Computed values

At the rev-vdW-DF2 level, SrCd₂Au₂Al₂ (R3̄m) shows a DOS within ~0.2 eV of EF of 0.407 states/eV per atom.

At the WC level, NbMoRuIr (F4̄3m) shows a DOS within ~0.2 eV of EF of 1.671 states/eV per atom and an average Fermi velocity of 2.468 10⁵ m/s.

According to GAM, Sr₂Cu₂HgO₂Se₂ (I4/mmm) has a DOS within ~0.2 eV of EF of 0.051 states/eV per atom.

According to LDA+U, CsMnF₆ (R3̄m) (remark: doubtful: the average over energy may be far from the value at the Fermi level itself, and can even change the other way) has a DOS within ~0.2 eV of EF of 0.954 states/eV per atom.